* β-Si3N4, O_{N}-O_{i} complex, on the N site with 3 Si neighbours at a mean 1.73 Å, net spin 1 μB at charge 0 and 0 μB at charge -1: r2SCAN mass-weighted atomic displacement between the relaxed 0 and -1 charge states 3.00 amu^½ Å, maximum atomic displacement between charge states 0 and -1 0.36 Å
* reaction Ni(acac)2* → Ni(CH3C(O)CC(CH3)O)(acac)* + H* on Al/Ni-terminated NiAl(110) precovered with 3.0 C2H5 per nm², 1.64 nm² cell, acac: acetylacetonate: RPBE//rev-vdW-DF2 ΔETS relative to the clean surface (gas-phase reference for both) 0.47 eV
* OH-terminated amorphous SiO2 (4.1 OH nm⁻²), band of the O-H stretch of hydrogen-bonded OH bonded to Si (one mode per cell) at the reacting site after the step O-H* + SiMe3Cl → O-SiMe2Cl* + CH4, 1.5 nm² cell: rev-vdW-DF2 (remark: one small patch, and a learned potential made the glass; the product may have lower forms) ⟨d⟩ of the stretching bonds 0.985 Å
* bare Pd(111) surface, F atom (bonded to 2 Pd of the surface) of reacted ClF3 (split into Cl (on Pd) and 3 × F (on Pd)), coverage 0.95 per nm²: r2SCAN on r2SCAN+rVV10 geometries (remark: other products may be lower) Q_Bader of F (ground state) -0.61 e, net Bader charge of the core-ionized fluorine atom, core-hole charge included -0.04 e, number of electrons gained by the adsorbate on core-hole formation from Bader analysis, which overestimates the charge transfer 0.47
* AlMe2(OiPr) adsorbed on GaN(0001), with OH on three in four of the top Ga atoms and H2O on the rest, coverage 0.95 per nm², intact: RPBE-D3//r2SCAN+rVV10 (remark: not checked against measurements; the slab has an unscreened polarization field; counts from the monomer, though the vapour can be largely dimers; the surface is metastable, as it has a lower form; at best metastable, as a reacted form is lower in r2SCAN+rVV10) Ead (negative values indicate attraction to the surface) -1.81 eV
* hydroxylated monoclinic HfO2(-111) with terminal and bridging OH densities of 2.3 and 2.3 nm⁻² respectively, band of the symmetric C-H stretch of CH3 bonded to C (one mode per cell) at the reacting site after the step O-H* + AlEt3 → O-AlEt2* + C2H6, 1.3 nm² cell: r2SCAN+rVV10 (remark: not checked against measurements; the product may have lower forms) infrared band strength per cell for out-of-plane polarisation 11 km/mol
* Pd/Zn(0001) (single adatom, B step, triangular microfacet): transition-state theory on PBEsol with r2SCAN+rVV10's prefactor (remark: the same calculation in r2SCAN+rVV10 missed its lab check on barriers; the adatom is metastable, as it's lower once it enters or rearranges the surface) hopping rate per path for step descent at 25 °C 18000 s⁻¹, hopping rate per path for step descent at 100 °C 730000 s⁻¹, hopping rate per path for step descent at 250 °C 4.9e+07 s⁻¹, hopping rate per path for step descent at 400 °C 5.1e+08 s⁻¹
* amorphous In-Zn oxide (In:Zn = 5:1), In atom (bonded to 4 O; 2.79 Å from the defect) at interstitial H (charge -1; as a hydroxyl; nearest metals In at 2.4 Å, In at 2.7 Å, In at 2.8 Å, In at 2.8 Å and Zn at 3.2 Å): LAK on r2SCAN geometries (remark: such values missed their lab check, which had only other elements; a learned potential made the glass; it may ionize in a larger cell; metals trap two of the electrons, and in HSE06 such forms are almost never as stable as charge +1; includes a lasting rearrangement of the glass) ¹¹⁵In quadrupolar coupling constant C_Q 414 MHz